First-principles data

[HSE06] As4 Cl1 K1 O6 [Fmm2]: computed minimum direct energy gap = 2.25 eV
[DD-RSH-CAM] alpha-MgCl2 [R-3m]: computed DD-RSH-CAM direct–fundamental gap difference E_g,dir − E_g = 0.00 eV